Computed values

CoCp2 adsorbed on β-Si3N4(0001) with 6.0 F and 6.0 NH per nm² (coverage 0.67 per nm², intact) was studied in r2SCAN+rVV10 (remark: not checked against measurements), where its binding energy to the surface (negative if bound) equals -0.53 eV.
Within B3LYP-D4/C-PCM with no outer waters, [Pt(OH)2(H2O)2](aq) (square planar, singlet) is found to have a highest harmonic vibrational frequency of 3781 1/cm.
an isolated pair of neutral He and Br atoms (lowest electronic state found, relative to the separate atoms) was studied in scalar-relativistic r2SCAN (remark: not checked against measurements), where its two-body interaction energy at 0.3 Å separation equals 595.2 eV, its two-body interaction energy at 0.35 Å separation equals 421.1 eV, its two-body interaction energy at 0.4 Å separation equals 310.1 eV, its two-body interaction energy at 0.45 Å separation equals 233.6 eV, its two-body interaction energy at 0.5 Å separation equals 177.7 eV and its two-body interaction energy at 0.6 Å separation equals 104.0 eV.
Within LAK + defect scattering theory, a rhodium substitutional (Rh_Al) in Al (space group Fm-3m) is found to have a residual resistivity per atomic percent in the dilute limit of 4.23 μΩ cm per at.%.
In occupying a lattice site of Si with additional H near the interface between a film of SiO2 and its Si(001) substrate (3.6 Å into the Si from interface 1) was studied in DFT (r2SCAN) (remark: one site in one model; not checked against measurements), where its passivation energy relative to H2 molecules (negative if exothermic) with the Fermi level at Si midgap equals 0.23 eV.
AlCl* → Al* + Cl* on Ni(111) was studied in r2SCAN+rVV10//rev-vdW-DF2 (remark: the same calculation in rev-vdW-DF2 missed its lab check), where its reaction barrier measured from the adsorbed reactant equals 0.86 eV and its E_TS − E(gas-phase reactant) equals -2.44 eV.
An O atom (bonded to 2 In and 2 Zn; 3.51 Å from the defect) at an O vacancy holding one H (charge -1; as H on metal; the missing O was bonded to 1 In, 1 Ga and 1 Zn; nearest metals Zn at 1.6 Å, In at 2.0 Å, Ga at 2.5 Å, Zn at 3.1 Å and Zn at 3.5 Å) in amorphous InGaZnO4 (cooled at 270 K/ps) was studied in LAK on r2SCAN geometries (remark: such values missed their lab check; a learned potential made the glass; it may ionize in a larger cell; metals trap two of the electrons, and in HSE06 such forms are almost never as stable as charge +1; includes a lasting rearrangement of the glass), where its ¹⁷O quadrupolar coupling constant C_Q equals 2.64 MHz.
thermal ALD of IrSi on Si-terminated IrSi(011) (axes b < a < c) from IrCl3, then SiH4, then H2 (doses: 10 Pa for 2 s then 100 Pa for 10 s then 100 Pa for 10 s, with 5 s purges) was studied in a mean-field microkinetic model on r2SCAN+rVV10//rev-vdW-DF2 (worse than guessing on published processes) (remark: this model missed its lab check; growth from the precursor alone may be false; some by-products' volatility is assumed; saturation is unsure, as dense layers rebuild the surface; unlimited, CVD-like growth from an endless supply of gas, off the film's composition; the amount may depend on the film's assumed reach), where its net growth per cycle (GPC) of Ir at 300 °C equals 46 atoms/nm² and its net growth per cycle (GPC) of Si at 300 °C equals 77 atoms/nm².
An F atom (bonded to C, and to Mo of the surface; F-C 1.54 Å, F-surface Mo 2.28 Å) of intact adsorbed hexafluorobutadiene on bare (110)-oriented molybdenum surface (coverage 0.89 per nm²) was studied in r2SCAN ΔSCF on r2SCAN+rVV10 geometries (remark: not checked against measurements; at best metastable, as a reacted form is lower), where its F 1s binding energy shift relative to F bonded to C in gas-phase C4F6 (1.35 Å from its heavy neighbor), with the adsorbate-free surface's work function added equals -4.27 eV, its initial-state part of the F 1s shift (relative to F bonded to C in gaseous C4F6, 1.35 Å from its heavy neighbour, after adding the adsorbate-free surface's work function) equals -0.37 eV and its final-state (screening) part of the F 1s shift (relative to F bonded to C in gaseous C4F6, 1.35 Å from its heavy neighbour, after adding the adsorbate-free surface's work function) equals -3.90 eV.
Boron on the sulfur site (B_S) in Ge4SSe3 (space group P-1) (an ordered alloy) was studied in DD-RSH-CAM, where its shortest B–Ge bond length, q = -3 equals 2.09 Å and its off-centre displacement of the B atom at charge -3 equals 0.22 Å.
Within r2SCAN+rVV10, SrTiO3 perovskite ((110) film at +2% biaxial strain, space group Cc, pseudocubic axes a ≤ b) (remark: not checked against measurements; omits the quantum motion that keeps real SrTiO3 non-polar) is found to have an average polar displacement of Ti along a of 0.066 Å, an average b-axis polar displacement of titanium atoms of 0.066 Å and a c component of the average Ti polar displacement of 0.109 Å.
Within rev-vdW-DF2, OH overlayer on CsCl-structured RuSi(110) with both Ru and Si exposed (0.97 nm² cell) (remark: not checked against measurements; the surface itself rearranges) is found to have a mean formation energy per adsorbate at 14.4 per nm², against H2O(g) and H2(g) of -0.35 eV.
the reaction TiCpCl3* → Ti(cyclo[CCHCHCHCH])Cl3* + H* on Al-terminated γ-TiAl(110) was studied in harmonic transition-state theory on rev-vdW-DF2 (remark: this method missed its lab check on barriers), where its decadic logarithm of the forward rate coefficient in s⁻¹ at 200 °C equals 3.2, its decadic logarithm of the forward rate coefficient in s⁻¹ at 300 °C equals 4.8, its decadic logarithm of the forward rate coefficient in s⁻¹ at 400 °C equals 5.9, its log10 of the reverse rate constant in s⁻¹ at 300 °C, per site at unit coverages equals -2.1 and its log10 of the reaction probability per incident gas molecule at 300 °C equals -4.3.
aluminum cluster (n = 2) on a bare TiN(111) substrate with an titanium-terminated surface (lowest form found, unreacted with the surface) was studied in DFT-PBEsol (remark: the same calculation in r2SCAN+rVV10 missed its lab check; the program warned about an electronic state; the slab's magnetism may be an artefact), where its E_b = [n E_adatom/slab − E_cluster/slab − (n − 1) E_slab]/n equals 0.20 eV, its reaction energy for cluster(N) → cluster(N−1) + isolated adatom, all adsorbed equals 0.39 eV, its energy per atom above the bulk-metal reference equals -0.25 eV and its per-atom atomization energy of the supported cluster, to free atoms and the bare surface equals 4.05 eV.
the gas-phase dissociative ionization e⁻ + GaMe2(NH2) → GaMe(NH2) + CH3⁺ + 2 e⁻ was studied in CCSD(T)//ωB97X-D3(BJ) (remark: not checked against measurements), where its thermochemical reaction threshold ΔE(0 K) equals 13.12 eV.
The ligand transfer F* + Si(CH3)4 → CH3* + SiF(CH3)3, which hands CH3 to a top Hf atom (originally bonded to 6 F) on glassy HfF4 (1.39 nm² cell) was studied in RPBE//r2SCAN+rVV10 (remark: r2SCAN+rVV10 missed its lab check on barriers; one site of one small amorphous model; the barrier may be largely the molecule's release from another site), where its activation energy from the adsorbed state equals 1.63 eV, its saddle-point energy relative to the separated reactants equals 1.96 eV, its reverse barrier from the adsorbed products equals 1.02 eV and its overall activation energy with desorption included, taken as the largest climb from any state to a later one equals 1.96 eV.
Within HSE06 ΔSCF on r2SCAN+rVV10 geometries, an O atom (bonded to C and Si of the surface) of adsorbed atomic O on 4H-SiC(0001) slab with one H atom bonded to each top-layer Si atom (coverage 1.02 per nm²) (remark: not checked against measurements; at best metastable, as a reacted form is lower; a bond of the surface opens) is found to have an O 1s CLS relative to O coordinated to 2 H in an isolated H2O molecule of -3.18 eV.
Within r2SCAN+rVV10, Co single atom + V_S(top) in free-standing 1T-HfS2 monolayer (where it lands from above) is found to have a Bader charge of Co of -0.05 e, a shortest Co-S distance of 2.39 Å and a shortest Co-Hf distance of 2.68 Å.
Within ωB97M-V/SMD//B3LYP-D4, aqueous C8H24O4Si4 (SMILES C[Si]1(C)O[Si](C)(C)O[Si:1](C)(C)[O:2][Si](C)(C)O1, between its mapped atoms) (before any attack) is found to have a Wiberg bond order between the central Si and the leaving O of 0.72, an IAO charge on the central Si atom of 1.72 e, an intrinsic atomic orbital (IAO) charge of the departing oxygen of -1.00 e, an E_HOMO of -10.013 eV and a LUMO energy level (E_LUMO, potentially a diffuse state) of 0.887 eV.
A C atom (in C7H12NOZr; bonded to 3 H and N; one of 2 alike) of the adsorbed product of the step O-Zr(C5H5)(NMe2)2* + H2O → O-Zr(C5H5)(NMe2)(OH)* + HNMe2 (earlier: ZrCp(NMe2)3 binds at O-H and loses NMe2 as HNMe2) on hydroxylated (-111) surface of monoclinic ZrO2 with 4.5 bridging OH groups per nm² (coverage 0.75 per nm²) was studied in PBEsol ΔSCF on r2SCAN+rVV10 geometries (remark: not checked against measurements; the product may have lower forms), where its C 1s core-level shift relative to C bonded to 3 H and N in gas-phase ZrCp(NMe2)3 equals -0.89 eV.
Within PBE0-D3(BJ)//ωB97X-D3(BJ), the dissociative attachment process e + RuCl2Br2 → Br + RuCl2Br⁻ in the gas phase (remark: not checked against measurements) is found to have a thermochemical reaction threshold ΔE(0 K) of -1.60 eV.
Within ωB97M-V//ωB97X-D3(BJ), gaseous Mo(NtBu)Cl2 (name: (tert-butylimido)dichloromolybdenum) is found to have a spin multiplicity of the ground state of 3.
Within r2SCAN+rVV10, RP-phase Ca3Ti2O7 ((001) film at 0% biaxial strain, space group Cmc21) (remark: not checked against measurements) is found to have a calculated E_gap of 2.91 eV.
Within DD-RSH-CAM, chlorine in an interstitial position (Cl_i) in wurtzite GaN (remark: a lower state may be missing; this method missed its lab check) is found to have a (-/+) level relative to the valence band maximum of 3.01 eV and a (-/+) level's depth below the conduction band minimum of 0.62 eV.
One N2 molecule in SiO2 (amorphous, ordinary density, from bond switching) (at one cell's lowest site, centred 3.24 Å from the nearest atom of the undisturbed glass, closest contact N to O 3.15 Å, at rest) was studied in r2SCAN+rVV10 (remark: the glass is a bond-switching model), where its q_Bader(molecule) equals -0.01 e, its bond distance within the molecule equals 1.112 Å, its greatest distance moved by any atom of the glass equals 0.02 Å and its energy cost of deforming the glass equals 0.00 eV.
a 2-atom Fe cluster on monolayer WSe2 was studied in r2SCAN+rVV10 (remark: this method missed its lab check; reactions weren't searched for, so a lower one may exist), where its energy of the surface-bond-breaking configuration relative to the lowest-energy intact configuration equals -2.44 eV.
Within DFT-PBEsol, a 6-atom Zn cluster on bare AlN(10-10) (unreacted with the surface) (remark: the same calculation in r2SCAN+rVV10 missed its lab check; a larger cell may hold a lower, longer shape) is found to have an energy of the heaped or upright form less the flat-lying form of 0.06 eV.
Within hybrid DFT (HSE06), Cl on Si's site in diamond cubic Si (space group Fd-3m) (charge +2, spin 1/2, about C2v symmetry, nucleus: Si with 4 Si at 2.35 to 2.37 Å, 3.54 Å from the atom with the most spin, mean of 2 alike) is found to have a local spin population from Voronoi analysis of 0.011 electrons, a s contribution to the site's PAW-sphere spin magnetisation of 0.002 electrons, a p-projected spin magnetization within the atom's PAW sphere of 0.001 electrons and an integrated d spin density inside the atomic PAW sphere of 0.001 electrons.
the gas-phase reaction Al(C2H5)2(EtCp) → Al(cyclo[C(CH2CH2)CHCHCHCH])(C2H5) + C2H6 was studied in transition-state theory on CCSD(T)//PBE0-D3(BJ) with Lindemann falloff (remark: the same calculation in ωB97M-V missed its lab check on main-group rates), where its common logarithm of the gas-phase rate coefficient in s⁻¹ at 300 °C, N2 pressure 100 Pa equals -6.5.
Within r2SCAN+rVV10, the band of the O-H stretch of hydrogen-bonded OH bonded to two Al (7 modes per cell) on OH-terminated α-Al2O3(0001) with 15.3 bridging OH nm⁻² (1.4 nm² cell) (remark: such values missed their lab check in r2SCAN+rVV10) is found to have a minimum harmonic wavenumber among the band's modes of 3577 1/cm and a harmonic vibrational frequency of the band's highest mode of 3590 1/cm.
the PF2O/Ru(0001) adsorption system was studied in optB88-vdW//rev-vdW-DF2 (remark: the same calculation in rev-vdW-DF2 missed its lab check), where its formation energy relative to H2O(g), PH3(g), HF(g) and H2(g) equals -3.30 eV.
A Zn atom (bonded to 4 O at 1.96 to 2.04 Å) in amorphous In-Ga-Zn-O (In:Ga:Zn = 1:3:2) (defect-free, quenched sample 7) was studied in HSE06 on r2SCAN geometries (remark: such values missed their lab check; a learned potential made the glass), where its ⁶⁷Zn NMR quadrupolar coupling parameter C_Q equals 31.2 MHz.